{"formula": "Au3CuSn4", "sg": "P-3m1", "case": "neutral Au vacancy (site 3 of 4), 48-atom cell", "xc": "SOGGA11", "density of states within about 0.4 eV of the Fermi level [states/eV per atom]": 0.357}
{"formula": "LaTi2AlO6", "sg": "Pmc21", "case": "neutral Al vacancy, 40-atom cell", "xc": "DFT (PBEsol)", "density of states within about 0.4 eV of the Fermi level [states/eV per atom]": 0.432}
{"formula": "D88 Zr5Si3", "case": "Ba_{Zr} (8-fold site), on 1 of 20 sublattice sites", "xc": "MS-B86bl", "density of states within about 0.4 eV of the Fermi level [states/eV per atom]": 0.584}
{"formula": "MnTaGe", "sg": "P-62m", "case": "W_{Ta}, on 1 of 9 sublattice sites", "xc": "mBEEF", "density of states within about 0.4 eV of the Fermi level [states/eV per atom]": 0.737, "spin polarisation near the Fermi level [%]": -19.85, "net spin moment of the cell [μB]": 25.14, "largest spin moment on one atom [μB]": 3.130}
{"formula": "ZrHf6N7", "sg": "C2/m", "case": "Zr_{Hf}^{×} (site 3 of 3), supercell of 42 atoms", "xc": "TM", "density of states within about 0.4 eV of the Fermi level [states/eV per atom]": 0.312}
{"formula": "ordered Sn0.5Si0.5C", "sg": "R3m", "xc": "PBEsol+D3(BJ)", "density of states within about 0.4 eV of the Fermi level [states/eV per atom]": 0.105}
{"formula": "Ga3ZnAu4Y2", "sg": "P-4m2", "xc": "r2SCAN meta-GGA", "density of states within about 0.4 eV of the Fermi level [states/eV per atom]": 0.443}
{"formula": "FeNb3Ta2", "sg": "Cm", "xc": "HSE12s", "density of states within about 0.4 eV of the Fermi level [states/eV per atom]": 0.842, "spin polarisation near the Fermi level [%]": -3.83, "largest spin moment on one atom [μB]": 3.429}
{"formula": "A15 Nb3Ge", "case": "substitutional vanadium impurity at the Nb site, on 1 of 24 sublattice sites", "xc": "DFT (PBEsol)", "density of states within about 0.4 eV of the Fermi level [states/eV per atom]": 1.108}
{"formula": "PdPtLa2P2", "sg": "P-6m2", "xc": "r2SCAN meta-GGA", "density of states within about 0.4 eV of the Fermi level [states/eV per atom]": 0.331}
{"formula": "ordered V2Se0.25S0.75", "sg": "I4mm", "xc": "r²SCAN+D3(BJ)", "density of states within about 0.4 eV of the Fermi level [states/eV per atom]": 0.701, "energy of mixing from V2Se and V2S in the P4/nmm structure [meV/atom]": 1.007}
{"formula": "Ir3Fe", "sg": "Pm-3m", "case": "Mo_{Fe}, on 1 of 8 sublattice sites", "xc": "r2SCAN meta-GGA", "density of states within about 0.4 eV of the Fermi level [states/eV per atom]": 0.801, "spin polarisation near the Fermi level [%]": 20.96, "net spin moment of the cell [μB]": 26.96, "largest spin moment on one atom [μB]": 3.380}
{"formula": "Cr3Si-type NiV3", "xc": "TPSS", "density of states within about 0.4 eV of the Fermi level [states/eV per atom]": 1.347}
{"formula": "SnMnSr3O7", "sg": "I4mm", "xc": "r²SCAN+rVV10", "remark": "not the ground state", "density of states within about 0.4 eV of the Fermi level [states/eV per atom]": 0.287, "spin polarisation near the Fermi level [%]": 16.66, "largest spin moment on one atom [μB]": 2.612}
{"formula": "Ti2InS", "sg": "R3m", "xc": "DFT-LDA", "density of states within about 0.4 eV of the Fermi level [states/eV per atom]": 0.765}
{"formula": "SrCo2C2", "sg": "I4/mmm", "case": "Ni substituting for Co, 1 in 10", "xc": "mBEEF", "density of states within about 0.4 eV of the Fermi level [states/eV per atom]": 0.278}